According to DFT (PBEsol), diffusion of H along the (11-24)[1-100] symmetric tilt GB in hcp Ru (remark: the same calculation in r2SCAN missed its lab check) has an energy difference between substitutional H and the most stable state of H there of 1.45 eV and a relative energy of interstitial H, referenced to the most stable H state there of 0.00 eV.